Computed values

RuSi in Pm-3m, cubic, Br_i defect, competing low-energy geometry, Br_Si plus the kicked-out Si in an off-lattice position, Br coordination: 8 Ru + 7 Si, d(Br–nearest ideal Si site) = 0.13 Å by r2SCAN -> shortest Br-Ru distance 2.62 Å, shortest Br-Si distance 2.87 Å